DFT results

PET-OMAD-S (machine-learned potential) run on orthorhombic NbSi4C5 (space group Imm2, #44) finished: isotropic shear modulus μ (Hill approximation) = 106.7 GPa, VRH Young's modulus = 272.2 GPa, Poisson's ratio from the Hill-averaged bulk and shear moduli = 0.276, longitudinal acoustic velocity (polycrystalline average) = 9.307 km/s, vt (polycrystal) = 5.181 km/s, elastic Debye temperature θD = 770.5 K